Co4Ni6CuAg in I4/mmm / EAM (force field) / bulk modulus: 142 GPa